- corundum (Al2O3), substitutional F impurity at the O site next to a substitutional Zr impurity at the Al site, charge -1, spin 1/2, about C1 symmetry, nucleus: F with 1 Al at 1.73 Å and 1 Zr at 2.11 Å, part of the defect, 2.11 Å from the atom with the most spin: r²SCAN on HSE06 geometries N↑ − N↓ in the atom's Voronoi cell 0.066 electrons
- wurtzite AlN in P63mc, Sc on Al's site next to Si on Al's site, charge 0, spin 1/2, about C1 symmetry, nucleus: Sc with 4 N at 2.05 to 2.13 Å, part of the defect and with the most spin: PBEsol on HSE06 geometries N↑ − N↓ in the atom's Voronoi cell 0.284 electrons